First-principles data

When tetramethylethylenediamine adsorbed on α-cristobalite SiO2(101) with 4.9 single silanols per nm² (coverage 0.61 per nm², intact) is calculated with r2SCAN+rVV10, the net QTAIM charge of the adsorbate is 0.20 e and the shift in the local vacuum level above the surface upon adsorption is -1.09 eV.